r²SCAN0 gives In<sub>5</sub>GaAs<sub>2</sub>P<sub>4</sub> (space group P1) a calculated energy band gap of 2.01 eV.

DFT-r2SCAN predicts that an YGa<sub>2</sub>(11-20) slab (space group P6/mmm) (t<sub>film</sub> = 12.7 Å) has a calculated energy band gap of 0.00 eV. In experiments on bulk YGa2 (C32, P6/mmm), the band gap is 0 eV (a metal, no gap).